Simulation summary

intragranular diffusion of Cr in bulk Cu / RPBE (remark: the same calculation in r2SCAN missed its lab check) / relative stability of substitutional Cr (energy above the lowest-energy Cr state there) 0.00 eV / energy of the Cr–vacancy complex on Cu sites above the most stable Cr configuration there 1.02 eV